{"compound": "ZrIr2Li", "space_group": "P4/mmm", "system": "on the lattice of ZrIr2Zn", "method": "DFT-HSE06", "calculated E_gap [eV]": 0.0}
{"compound": "Mg3Zn2O5", "space_group": "I4/mmm", "system": "pressurized to 6 GPa", "method": "evGW0@r²SCAN", "calculated E_gap [eV]": 5.1}
{"compound": "W4RhAl5", "space_group": "P4/m", "method": "DFT (LDA)", "density of states within about 0.2 eV of the Fermi energy [states/eV per atom]": 0.597}
{"compound": "Cs2KOBr", "space_group": "P4/mmm", "system": "in the Cs2KOI lattice", "method": "DFT-r2SCAN", "calculated minimum direct band gap [eV]": 0.720}